Calculated properties

LiZn2GaO4 (Pmn21, #31) by r2SCAN meta-GGA -> density 5.00 g/cm³, energy above competing phases 1 meV/atom, cohesive energy 4.27 eV/atom
Cu16Zn7InSn8PTe7Se24 (Cm, #8) by HSEsol -> energy of formation -0.45 eV/atom
Ga2TiIr3O12 (Cmmm, #65) by r2SCAN meta-GGA -> density 8.41 g/cm³, energy above competing phases 40 meV/atom, cohesive energy 5.23 eV/atom, states at Fermi level 0.23 per eV per atom
TlErTe2 (R-3m, #166) by r2SCAN+rVV10 -> bulk modulus 37 GPa
K3Cu2Au12 (Cmmm, #65) by r2SCAN meta-GGA -> energy of formation -0.18 eV/atom
Ti2Ni3 (Cmcm, #63) by r2SCAN meta-GGA -> net moment 0.00 μB/atom
Ta4Mo2Ni16Ge7 (I4/mmm) by r2SCAN meta-GGA -> volume 12.5 Å³/atom
Mo5P6 (P-6m2) by r2SCAN meta-GGA -> shear modulus 124 GPa, Young's modulus 311 GPa
V13S24 (C2/m, #12) by r2SCAN meta-GGA -> density 3.57 g/cm³, energy above competing phases 22 meV/atom, cohesive energy 4.64 eV/atom, states at Fermi level 0.27 per eV per atom
CsZr18Se20 (Pmm2, #25) by r2SCAN meta-GGA -> energy of formation -1.54 eV/atom
ZrCu4Si2 (P42/mnm, #136) by r2SCAN meta-GGA -> density 7.10 g/cm³, energy above competing phases -24 meV/atom, cohesive energy 4.76 eV/atom, states at Fermi level 0.33 per eV per atom
TaZnGa2 (Cmmm, #65) by DFT (PBEsol) -> volume 15.4 Å³/atom
In3Zr6N4 (P-6m2) by r2SCAN meta-GGA -> density 7.37 g/cm³, energy above competing phases 47 meV/atom, cohesive energy 5.98 eV/atom, states at Fermi level 0.52 per eV per atom
titanium oxynitrate (TiO(NO3)2) (Cmc21, #36), (010) surface by r2SCAN+U+rVV10 -> surface energy 0.17 J/m2
ZnCr(BO3)2 (R-3, #148), start: HSE06 by spin-polarised G0W0@HSE06 -> margin from the conduction edge up to the lowest empty d level by G0W0 from HSE06 0.00 eV
Ag2Au8Al (C2/m, #12) by r2SCAN meta-GGA -> volume 17.2 Å³/atom